First-principles data

Calculations on Se substituting for N in sinoite (Si2ON2) with G0W0@r2SCAN + r2SCAN relaxation energies (remark: the host's gap may be too narrow; the carriers probably lie mostly on the host's atoms; not converged with the cell's size; not checked against measurements) yield a (−1/+1) charge transition level above the VBM of 4.90 eV. With r2SCAN with HSE06 band edges, we obtain for Bi substituting for C in zincblende SiC (remark: spin-orbit coupling matters here, and is left out; this method missed its lab check) a (+1/+2) charge transition level above the VBM of 0.34 eV and a (+1/+2) charge transition level below the CBM of 1.89 eV. With r2SCAN+rVV10, we obtain for substitutional Zr on the W site with an adjacent H adatom in freestanding single-layer 2H-WSe2 (remark: depends on the cell's size; the same atoms are lower as another defect; such values missed their lab check) a (0/+1) charge transition level above the VBM of -0.25 eV, a (0/+1) charge transition level below the CBM of 1.95 eV and an ε(+1/0) vs. vacuum of -5.60 eV. Calculations on an Mn atom inserted into amorphous SiO2 (mean over the most stable site of each cell) with DFT (r2SCAN) (remark: not checked against measurements; a learned potential made the glass; inside a band) yield a (+2/+3) charge transition level above the VBM of -1.34 eV. With HSE06 on r2SCAN geometries, we obtain for an interstitial Sn atom in amorphous hydrogenated silicon nitride, a-SiN:H, containing 20 at.% H (mean over the most stable site of each cell) (remark: not checked against measurements; the glass is a bond-switching model; the guest binds to a flaw of the glass in some cells) a (+2/+4) charge transition level above the VBM of 0.27 eV and a (0/+2) charge transition level above the VBM of 2.17 eV. Calculations on Mn substituting for Ga in beta-Ga2O3 (energetically preferred configuration in each charge state) with DFT (r2SCAN) (remark: not checked against measurements) yield a (0/+1) charge transition level above the VBM of 1.87 eV, a pressure coefficient of the (+1/0) charge transition level with respect to the valence band edge of 26 meV/GPa and a pressure coefficient of the depth of the (+1/0) charge transition level below the conduction band edge of 19 meV/GPa. With DD-PBE0 on r2SCAN geometries, we obtain for an excess Ru atom in a SiC:H dielectric with 42% H (mean over the most stable site of each cell) (remark: not checked against measurements; the glass is a bond-switching model) a (+1/+2) charge transition level above the VBM of 0.66 eV, a (0/+1) charge transition level above the VBM of 0.74 eV and a (−1/0) charge transition level above the VBM of 2.96 eV. Calculations on cobalt interstitial embedded in the layer of an unsupported 1T-PtSe2 monolayer with r2SCAN+rVV10 with spin–orbit coupling (remark: such values missed their lab check) yield a (−1/0) charge transition level above the VBM of 1.03 eV, a (−1/0) charge transition level below the CBM of 0.37 eV and an ε(0/-1) vs. vacuum of -4.72 eV. Calculations on interstitial O in a-InGaZnO4 at a reduced density of 4.75 g/cm³ (site hosting a peroxide anion at net defect charge 0, cation–O distances 1.91 Å (Ga) and 2.21 Å (In) for one atom, 2.06 Å (Zn) and 2.22 Å (In) for the other) with HSE06 (relaxed in HSE06) (remark: a learned potential made the glass; not checked against measurements, and a related check on crystals missed; one site in one model) yield a (−2/0) charge transition level above the VBM of 1.18 eV. Calculations on Sb substituting for Te in hexagonal MoTe2 with DD-RSH-CAM (remark: may be too deep; this method missed its lab check) yield a (−1/0) charge transition level above the VBM of 0.22 eV and a (−1/0) charge transition level below the CBM of 0.92 eV. With DD-RSH-CAM, we obtain for Co substituting for Al in ordered In0.125Al0.875N [Cm, no. 8] (ordered alloy, Wyckoff position 4b, coordinated by 4 N at an average distance of 1.89 Å) (remark: less sure for a partly filled d or f shell; this method missed its lab check) a (0/+1) charge transition level above the VBM of 0.45 eV, a (0/+1) charge transition level below the CBM of 4.77 eV, a (−1/0) charge transition level above the VBM of 2.41 eV and a (−1/0) charge transition level below the CBM of 2.82 eV. With DD-r2SCAN, we obtain for Ag substituting for Si in beta-Si3N4 (total magnetization (μB): 4 for q = +1, 3 for q = 0) (remark: the spin is unsure) a (0/+1) charge transition level above the VBM of 0.81 eV and a (0/+1) charge transition level below the CBM of 6.14 eV. With DD-r2SCAN, we obtain for Mg on Hf's site next to a vacancy of O in monoclinic HfO2 [P21/c] (in its lowest form at each charge) (remark: a doubtful electronic state; its two charges lie on unlike sites or axes; not checked against measurements) a (−1/0) charge transition level above the VBM of 4.87 eV, a pressure coefficient of the (0/-1) charge transition level with respect to the valence band edge of 10 meV/GPa and a pressure coefficient of the depth of the (0/-1) charge transition level below the conduction band edge of -3 meV/GPa. Calculations on one Rh interstitial in FSG (SiOF) with 7% F (mean over the most stable site of each cell) with DFT (r2SCAN) (remark: not checked against measurements; the glass is a bond-switching model) yield a (+1/+2) charge transition level above the VBM of 0.60 eV, a (0/+1) charge transition level above the VBM of 3.76 eV and a (−1/0) charge transition level above the VBM of 4.71 eV. With hybrid DFT (HSE06), we obtain for free-standing monolayer phosphorene with an Na adatom (remark: depends on the cell's size; such values missed their lab check) a (0/+1) charge transition level above the VBM of 1.06 eV, a (0/+1) charge transition level below the CBM of 0.53 eV, an ε(+1/0) vs. vacuum of -4.40 eV, a (−1/0) charge transition level above the VBM of 1.80 eV, a (−1/0) charge transition level below the CBM of -0.20 eV and an ε(0/-1) vs. vacuum of -3.66 eV. With hybrid DFT (HSE06), we obtain for a Cl interstitial defect in cubic BAs (remark: a lower state may be missing; not converged with the cell's size; this method missed its lab check) a (0/+1) charge transition level above the VBM of 1.02 eV, a (0/+1) charge transition level below the CBM of 0.81 eV, a (−1/0) charge transition level above the VBM of 1.29 eV and a (−1/0) charge transition level below the CBM of 0.53 eV.